Relaxed structures from a DFT study of these cases:
- Sn on Ga's site with added F near the interface of amorphous HfO2 on amorphous InGaZnO4
- Sn on Ga's site near the interface of amorphous HfO2 on amorphous InGaZnO4

They can include metastable forms and reference structures, such as a clean host or a free molecule. Learned potentials proposed many of the starting structures, and made any amorphous part.

A periodic cell (FGa19Hf40In20O160SnZn20), relaxed in HSE06:
261
Lattice="11 0 0 0 11 0 0 0 26.3517" pbc="T T T"
O 7.885 1.033 0.037
O 6.078 8.405 0.074
In 1.736 9.333 0.227
O 4.382 5.734 0.434
O 5.192 0.094 0.468
Ga 0.896 4.363 0.723
O 3.449 8.294 0.674
In 9.505 2.18 0.872
O 10.404 5.623 0.875
Zn 5.263 2.029 1.009
O 0.22 8 1.115
O 7.67 9.778 1.505
Zn 7.025 7.526 1.57
O 7.218 5.44 1.694
In 4.861 9.584 1.811
O 0.783 10.321 1.843
In 1.916 1.064 1.918
In 9.732 9.601 1.85
O 0.873 2.906 2.024
O 1.874 5.428 1.956
Zn 7.298 0.593 2.054
O 3.694 2.163 2.203
Ga 9.031 5.533 2.233
In 3.666 6.631 2.204
O 6.681 2.436 2.341
O 8.829 7.477 2.291
Ga 0.682 6.808 2.458
O 9.299 0.87 2.612
O 9.283 3.682 2.627
O 5.401 7.773 2.744
O 3.239 10.465 2.817
Zn 2.956 3.791 2.872
Zn 6.228 4.219 2.914
O 2.005 7.86 3.135
O 4.527 4.911 3.432
O 5.888 10.867 3.384
O 10.5 5.957 3.622
Ga 1.663 9.653 3.567
Zn 4.266 0.944 3.712
Zn 8.196 2.474 3.838
In 0.149 3.892 3.794
O 10.358 9.338 3.91
O 1.268 0.646 4.087
O 7.74 6.032 4.508
In 9.178 7.647 4.495
In 10.243 0.414 4.579
O 2.038 4.083 4.572
In 5.879 7.236 4.698
Ga 6.896 10.43 4.829
O 3.776 6.925 4.91
O 6.801 3.338 4.994
O 7.35 8.701 4.957
O 8.225 0.732 5.201
O 10.24 2.663 5.164
O 3.785 1.734 5.391
O 2.151 9.507 5.423
In 3.703 4.916 5.478
Ga 7.319 4.862 5.867
In 2.08 0.657 6.094
Zn 5.476 2.212 6.053
Ga 3.102 8.097 6.107
O 6.038 0.162 6.294
O 5.719 5.7 6.267
O 9.992 7.555 6.43
O 0.036 10.788 6.473
O 4.825 8.573 6.715
Zn 0.472 8.848 6.719
Ga 10.656 3.077 6.912
Ga 7.778 1.016 7.082
O 0.139 4.796 7.304
O 1.889 7.484 7.321
O 8.395 4.921 7.362
O 3.39 4.584 7.483
Ga 9.827 6.115 7.51
Ga 4.97 10.231 7.487
O 1.027 1.968 7.587
O 6.516 2.309 7.695
Zn 5.703 7.071 7.665
O 9.227 2.206 7.752
O 3.24 10.829 7.753
Zn 1.802 5.656 7.955
O 8.555 10.607 7.974
In 10.452 0.42 8.414
O 7.3 7.341 8.67
O 0.751 9.619 8.819
In 7.849 3.522 8.94
O 5.925 10.535 8.984
Zn 2.015 2.389 9.147
Ga 4.284 4.65 9.164
O 4.609 6.59 9.175
O 10.394 6.642 9.233
In 7.65 9.265 9.23
Ga 2.51 10.162 9.336
Zn 5.498 1.494 9.41
O 3.892 2.831 9.562
O 6.127 4.566 9.921
O 2.522 5.531 9.929
Ga 0.006 8.317 9.899
O 3.769 9.112 10.172
O 2.054 0.63 10.296
O 7.183 2.067 10.304
O 10.078 0.935 10.37
Ga 3.315 7.281 10.43
O 9.257 3.97 10.47
In 6.382 6.666 10.523
O 9.393 8.943 10.472
Ga 9.731 5.719 10.705
O 1.256 2.986 10.91
O 1.476 7.874 10.941
O 6.582 8.826 11.047
O 4.858 0.778 11.137
Ga 5.127 9.979 11.337
In 8.351 0.825 11.449
Ga 1.834 4.657 11.413
Zn 0.574 0.482 11.549
O 8.25 6.397 11.508
In 3.277 1.989 11.594
Zn 6.594 3.288 11.762
O 0.168 5.356 11.846
O 4.577 6.825 11.812
In 10.342 3.299 12.204
O 3.431 4.071 12.162
In 8.676 8.385 12.407
O 0.18 9.909 12.57
F 3.029 9.238 12.744
Ga 4.41 5.393 12.931
O 8.272 10.406 12.891
O 7.44 1.969 12.968
Sn 1.226 8.317 12.95
O 10.641 1.484 13.092
O 6.093 4.556 13.119
O 5.366 10.231 13.241
O 2.588 1.097 13.322
O 10.459 7.399 13.336
O 2.155 6.566 13.466
Zn 7.816 5.686 13.615
O 1.038 3.765 13.672
O 9.446 4.508 13.822
O 7.391 7.542 13.751
Zn 5.872 8.533 13.946
Zn 10.018 10.685 13.911
Hf 0.265 5.621 14.15
Zn 3.655 10.589 14.132
Hf 1.246 1.965 14.548
Hf 7.072 0.831 14.596
O 4.296 5.516 14.79
O 1.678 8.611 14.939
O 5.359 2.167 15.144
Hf 5.661 4.15 15.379
Hf 3.043 7.119 15.416
O 8.619 10.762 15.372
O 0.367 0.181 15.479
O 7.363 5.062 15.534
O 4.74 8.246 15.477
O 8.117 2.263 15.715
O 10.753 2.643 15.88
O 1.652 5.625 15.851
O 10.18 5.876 15.873
O 5.833 10.788 15.923
O 2.617 2.507 15.962
O 3.072 10.759 15.98
Hf 9.124 4.136 16.096
Hf 9.657 1.04 16.519
Hf 4.365 1.162 16.65
Hf 1.208 9.689 16.699
O 7.491 7.764 16.953
Hf 5.947 9.062 17.087
O 10.735 8.169 17.154
O 5.418 4.319 17.334
O 2.383 7.796 17.253
Hf 0.532 6.323 17.423
Hf 1.7 3.273 17.611
O 10.858 4.244 17.649
O 10.215 10.521 17.791
O 8.298 4.559 17.905
O 5.803 1.497 18.083
O 5.104 7.465 18.078
Hf 6.752 6.05 18.152
Hf 8.968 8.636 18.155
O 9.213 1.876 18.319
O 3.411 2.253 18.347
O 7.457 10.016 18.336
O 2.085 10.252 18.378
O 2.069 5.099 18.585
O 4.82 10.046 18.557
O 0.924 1.91 18.784
Hf 3.455 8.489 19.061
Hf 5.205 3.226 19.177
Hf 9.761 3.671 19.268
O 10.558 6.116 19.316
O 8.109 7.111 19.275
Hf 6.247 0.25 19.729
Hf 9.82 0.366 19.666
O 5.809 5.264 19.724
Hf 2.531 0.775 19.761
O 1.624 7.747 19.769
O 9.961 9.062 19.937
O 6.797 2.494 20.221
O 4.528 1.249 20.426
Hf 1.336 5.743 20.382
O 8.598 4.693 20.508
O 8.12 0.036 20.702
O 0.564 0.151 20.705
O 0.345 4.027 20.728
O 4.219 7.594 20.718
O 2.943 9.896 20.657
O 9.701 2.131 20.777
O 4.142 3.818 20.808
Hf 9.233 6.569 20.944
Hf 0.76 9.083 21.096
O 2.256 2.013 21.409
O 5.984 9.925 21.465
Hf 4.643 5.707 21.596
Hf 7.491 3.559 21.781
O 0.116 7.004 21.771
Hf 0.37 2.258 21.894
O 7.949 7.798 21.873
O 2.508 5.886 21.993
Hf 4.109 2.322 22.333
O 6.487 5.229 22.288
Hf 4.175 9.203 22.282
Hf 7.91 9.757 22.336
O 2.073 8.647 22.634
O 10.088 9.556 22.559
O 4.008 0.21 22.857
O 6.139 2.424 22.907
O 8.913 5.565 22.854
O 5.094 7.391 23.124
O 4.145 4.286 23.219
O 8.682 2.898 23.283
O 0.601 0.83 23.47
O 0.382 3.403 23.548
Hf 1.529 6.922 23.459
Hf 7.234 6.731 23.572
O 8.504 0.116 23.954
O 7.277 8.773 24.076
O 3.261 2.114 24.309
Hf 9.682 4.413 24.377
Hf 10.383 10.429 24.369
O 3.953 9.262 24.523
O 6.114 0.304 24.57
Hf 7.293 1.987 24.589
O 0.076 6.02 24.599
O 2.956 6.329 24.705
Hf 4.119 0.238 24.875
O 5.896 5.831 24.897
O 0.607 8.637 24.898
Hf 1.199 2.061 25.02
Hf 4.007 4.355 25.18
O 8.499 6.349 25.245
Hf 4.577 7.415 25.332
O 5.575 3.075 25.741
O 8.251 3.583 25.652
Hf 7.278 10.017 25.762
O 10.776 0.81 25.917
Hf 10.159 7.289 25.869
O 9.301 9.257 25.876
O 10.754 3.34 25.963
O 2.261 3.702 25.998
O 2.375 0.395 26.118
Zn 6.858 4.823 26.257
